CoNi₇ (Fm3̄m, No. 225) by PET-OMat-S (machine-learned potential) => energy of mixing from Ni and Co in the Fm-3m structure 3.111 meV/atom, Poisson's ratio (Hill average) 0.290, longitudinal speed of sound in a polycrystal 5.962 km/s, transverse speed of sound in a polycrystal 3.244 km/s, elastic Debye temperature 487.8 K
L10 CoNi (P4/mmm, No. 123) by r2SCAN meta-GGA (remark: doubtful: it includes the strain energy of another functional's geometry) => energy of mixing from Ni and Co in the Fm-3m structure -15.67 meV/atom